According to DFT-PBE, ordered Ga0.5Al0.5Sb [P-4m2] has a volume of 30.3 A^3/atom.

According to DFT-PBEsol, AgWO3 [Pm-3m] has a volume of 11.8 A^3/atom.